Calculated properties

crystal & space group & case & functional & result \\
\hline
AgGaHgSe$_{3}$ & C222$_{1}$, #20 & - & HSE06 & theoretical electronic band gap 1.55 eV \\
BaSb$_{2}$Zn & I4/mmm, #139 & - & r2SCAN+rVV10 & energy width of the hyperbolic regime 1.14 eV; chroma in the L*a*b* color space 16; L* 62; CIELAB a* 3; b* value -16; minimum plasma energy over polarizations 0.72 eV \\
Hf$_{3}$PdPt$_{2}$Sn$_{3}$ & P3m1, #156 & temperature: 300 & PET-OMAD, anharmonic (SCPH), on a structure that the potential relaxed and DFT didn't & lowest static phonon frequency in the supercell at 300 K (SCPH, machine-learned potential) 30 1/cm; lowest static phonon frequency among unit-cell-doubling modes at 300 K from SCPH using a machine-learning interatomic potential 30 1/cm; static frequency of the lowest Γ-point optical phonon, if polar, at 300 K from SCPH with a machine-learned potential 58 1/cm; lattice anharmonicity σ from SCPH calculations at 300 K with a machine-learned force field 0.15; SCPH phonon free energy at 300 K using a machine learning interatomic potential -37.0 meV/atom; onset temperature of phonon stability (SCPH, ML potential) 0.0 K \\
RbCa$_{2}$Ta$_{3}$O$_{10}$ (rubidium calcium tantalate) & P4/mmm, #123 & - & HSE06 & heat of formation -2.97 eV per atom \\
Ba$_{2}$HfO$_{6}$Ti & Fm$\bar{3}$m, #225 & - & HSE06 & mean atomic volume 13.5 Å3/atom \\
half-Heusler AsIrTi & F$\bar{4}$3m, #216 & - & HSE06 & theoretical E$_{g}$ (direct) 1.55 eV \\
O$_{9}$Re$_{2}$Sn & C2/c, #15 & - & HSE06 & theoretical electronic band gap 4.39 eV \\
Nd$_{2}$Sb$_{3}$Te & P4mm, #99 & - & r2SCAN+rVV10 & heat of formation -1.10 eV per atom \\
CdK$_{2}$O$_{7}$P$_{2}$ & C2/c, #15 & - & r2SCAN & heat of formation -2.34 eV per atom \\
B$_{2}$CIr$_{2}$La & I4/mmm, #139 & - & LDA & 1/α at 30.4 nm (TDDFT) 19.5 nm; 1/α at 58.4 nm (TDDFT) 6.4 nm; reflectance at a wavelength of 30.4 nm from time-dependent density functional theory 1.81 %; reflectance at a wavelength of 58.4 nm from time-dependent density functional theory 14.9 % \\
As$_{2}$Nb$_{3}$Se$_{5}$ & Pm$\bar{3}$m, #221 & - & r2SCAN & mean atomic volume 19.2 Å3/atom \\
BaPt & P63/mmc & - & PBEsol & net magnetic moment μ 0.00 μB per atom \\
Ba$_{2}$FeTaO$_{6}$ (barium iron tantalate) & P4/mmm, #123 & - & r2SCAN & mean atomic volume 13.4 Å3/atom \\
Li2CdGeSe4 & Pmn21 & - & r2SCAN & net magnetic moment μ 0.00 μB per atom \\
CoLiSi$_{4}$ & I4/mcm, #140 & - & PBEsol & phonon-limited electrical resistivity at 300 K in the lowest-resistivity direction 8.26 micro-ohm cm; ratio of the resistivity along the least conductive direction to that along the most conductive 3.07; Ziman resistivity ρ$_{e}$-ph at T = 77 K 1.04 micro-ohm cm; temperature coefficient of the phonon-limited resistivity at 300 K 0.434 % per K; electron mean free time in the Drude model at 300 K 29.4 fs; unscreened plasma energy ħω_p calculated with the PBEsol functional 3.33 eV \\
Mo$_{2}$NaS$_{4}$ & C2/m, #12 & - & r2SCAN & intermediate-to-maximum principal plasma frequency ratio 0.22; mean interband contribution to Im ε between 800 and 2500 nm 3.9; average C$_{abs}$/V of a small sphere in water (λ = 700–1350 nm) 3.3 μm² per μm³; average C$_{abs}$/V of a small sphere in water (λ = 400–700 nm) 5.2 μm² per μm³ \\